Calculations on Br₂HfI₄In₂ (No. 12) with MACE-MPA-0 (machine-learned potential) yield a cell volume per atom of 41.1 Å³ per atom. With DFT-PBEsol, we obtain for CoCu2 (I4/mmm) a theoretical electronic band gap of 0.00 eV. With WC, we obtain for BiSb₂Sc₃ (No. 194) a near-Fermi-level density of states (DOS, window half-width ≈ 0.4 eV) of 0.267 states/eV per atom. Calculations on ordered Cd₀.₂₅Zn₀.₇₅O (No. 115) ((001) biaxial strain, ε = -1.5%) with DFT (LDA) yield a cell volume per atom of 12.3 Å³ per atom.